First-principles data

formula, space group, system, method, remark, result
rutile GeO₂, #136, "Ag_Ge, in its lowest form at each charge", HSE06, not checked against measurements, "formation enthalpy change ΔHf of the defect (q = +1, EF = E_VBM) at -1.5% hydrostatic volumetric strain 118 meV; formation enthalpy change ΔHf of the defect (q = +1, EF = E_VBM) at +1.5% hydrostatic volumetric strain -116 meV; ΔE_form (-2% biaxial strain, (001) plane, q = +1, EF at VBM) 133 meV; ΔE_form (+2% biaxial strain, (001) plane, q = +1, EF at VBM) -121 meV; ΔEf (q = +1, EF = E_VBM) at -1% strain under uniaxial stress along [100] 8 meV; ΔEf (q = +1, EF = E_VBM) at +1% strain under uniaxial stress along [100] -26 meV"
GaN, -, "B_Ga–P_N, in its lowest form at each charge", HSE06, not checked against measurements, "change in defect formation energy at -1.5% volumetric strain under hydrostatic deformation, charge state 0 22 meV; change in defect formation energy at +1.5% volumetric strain under hydrostatic deformation, charge state 0 -24 meV; E_form(ε_biax = -2%) − E_form(ε_biax = 0), (001) plane, q = 0 51 meV; E_form(ε_biax = +2%) − E_form(ε_biax = 0), (001) plane, q = 0 -57 meV; change in defect formation energy at -1% strain under uniaxial stress along [100] for charge state 0, most favorable orientation -26 meV; change in defect formation energy at +1% strain under uniaxial stress along [100] for charge state 0, most favorable orientation -26 meV"
monoclinic ZrO₂, #14, "Oᵢ, in its lowest form at each charge", HSE06, not checked against measurements, "formation enthalpy change ΔHf of the defect (q = -2, EF = E_VBM) at -1.5% hydrostatic volumetric strain 47 meV; formation enthalpy change ΔHf of the defect (q = -2, EF = E_VBM) at +1.5% hydrostatic volumetric strain -7 meV; ΔE_form (-2% biaxial strain, (001) plane, q = -2, EF at VBM) 140 meV; ΔE_form (+2% biaxial strain, (001) plane, q = -2, EF at VBM) 14 meV; ΔEf (q = -2, EF = E_VBM) at -1% strain under uniaxial stress along [100] -2 meV; ΔEf (q = -2, EF = E_VBM) at +1% strain under uniaxial stress along [100] 15 meV"
bixbyite Sc₂O₃, -, "Va_Sc–Hᵢ, in its lowest form at each charge", HSE06, not checked against measurements, "change in defect formation energy at -1.5% volumetric strain under hydrostatic deformation, charge state 0 75 meV; change in defect formation energy at +1.5% volumetric strain under hydrostatic deformation, charge state 0 -94 meV; ΔEf at -2% biaxial strain in the (001) plane, lowest-energy defect orientation, q = 0 -90 meV; ΔEf at +2% biaxial strain in the (001) plane, lowest-energy defect orientation, q = 0 -276 meV; change in defect formation energy at -1% strain under uniaxial stress along [110] for charge state 0, most favorable orientation -70 meV; change in defect formation energy at +1% strain under uniaxial stress along [110] for charge state 0, most favorable orientation -80 meV"